rhombohedral Ba2LaTaO6 (R-3, rhombohedral), substitutional Na on the Ta site (Na_Ta), 1 of 4 replaced; PET-OMat-S (machine-learned potential); ΔE_sub 12.69 eV